DFT results

At the HSE06 level, a neutral S vacancy in CaMnOS (Cmc21) (32-atom cell) (remark: not the ground state) shows a maximum atomic displacement in the host lattice of 0.306 Å.
According to LDA, a neutral Ti vacancy (site 2 of 2) in TiMoSiC3 (P3m1) (48-atom cell, from the pure elements) (remark: doubtful: it includes the strain energy of another functional's geometry) has a defect formation energy of 5.80 eV.